With PBEsol, we obtain for monoclinic CdZn₅O₆ [Cm, monoclinic] (+1.6% uniaxial strain along [001]) an atomic volume of 12.5 Å3/atom.
With PBE, we obtain for hexagonal YTaFe₄ [P6̄m2, hexagonal] (spins ferromagnetic) an electronic density of states near the Fermi level (within about 0.4 eV) of 0.999 states/eV per atom, a spin polarization P close to the Fermi level of -11.45 % and a maximum atom-resolved spin moment of 1.901 μB.
With PBE+U, we obtain for tetragonal Gd₅Zn₂Sn [I4/mcm, tetragonal] a net magnetization of 4.81 μB per atom.
With SevenNet-0 (machine-learned potential), we obtain for monoclinic Ge₃Si₃N₈ [C2, monoclinic] (-1.6% biaxial strain in the (001) plane) an atomic volume of 10.4 Å3/atom.